orthorhombic HfIn2N4Zr (space group Imma, #74) was studied in r²SCAN+SOC (remark: doubtful: it includes the strain energy of another functional's geometry), where its mixing energy relative to HfInN2 and ZrInN2 in the P4/nmm structure equals -1.134 meV/atom. Within WC, substitutional aluminum on the tantalum site in wolframite-type O4ScTa (1 out of 4) is found to have a total spin magnetic moment of the cell of 2 μB and a highest spin magnetic moment among all atomic sites of 0.719 μB. Substitutional tungsten on the scandium site in cubic Fe4ScV (space group F-43m, #216) (1 out of 4) was studied in r²SCAN (remark: doubtful), where its lattice parameter along the a axis equals 6.859 Å, its average distance from the dopant site to its 16 nearest neighbors equals 2.844 Å and its change in average atomic volume equals -2.202 %. tetragonal PtRh2S4 (space group I4_1/amd, #141) was studied in GGA-PBEsol, where its density of states N(E) averaged over approximately E_F ± 0.4 eV equals 0.512 states/eV per atom. Within HSE, substitutional lanthanum on the barium site (10-fold site) in orthorhombic BaS3 (space group P2_12_12, #18) (1 out of 8) is found to have a calculated HOMO-LUMO energy gap ΔE_HL of 0.000 eV and a highest spin magnetic moment among all atomic sites of 0.074 μB. A neutral vacant selenium site (site 3 of 3) in monoclinic Pt2Se3Te (space group Pm, #6) (24-atom simulation cell) was studied in r²SCAN+D3(BJ), where its density of states N(E) averaged over approximately E_F ± 0.4 eV equals 0.324 states/eV per atom. Within optB88-vdW, the (110) surface of tetragonal Ca3Sr4 (space group I4/mmm, #139) (9.7 Å thick film) is found to have a density of states N(E) averaged over approximately E_F ± 0.2 eV of 1.464 states/eV per atom. Within rev-vdW-DF2, substitutional bismuth on the tellurium site (next to 2 Ge, 3 In and 1 Sn) in monoclinic GeIn2SnTe4 (space group P2/m, #10) (12.5% Bi doping) is found to have a density of states N(E) averaged over approximately E_F ± 0.4 eV of 0.459 states/eV per atom. Within r²SCAN+rVV10, substitutional scandium on the calcium site in tetragonal CaFeGe2Ir (space group I-4m2, #119) (1 out of 5) (remark: doubtful: it includes the strain energy of another functional's geometry) is found to have a substitution energy E_sub of 0.3 eV. Within r²SCAN, the (10-10) surface of V2W (space group P-3m1) (7.3 Å film) is found to have a density of states N(E) averaged over approximately E_F ± 0.2 eV of 1.161 states/eV per atom. The (11-20) surface of rhombohedral Cd2Mg2Se3Te (space group R3m, #160) (8.7 Å thick film) was studied in HSE, where its ionization potential equals 6.1 eV. Substitutional zirconium on the iridium site in tetragonal IrO2 (space group P4_2/mnm, #136) (1 out of 8) was studied in r²SCAN, where its density of states N(E) averaged over approximately E_F ± 0.4 eV equals 0.444 states/eV per atom.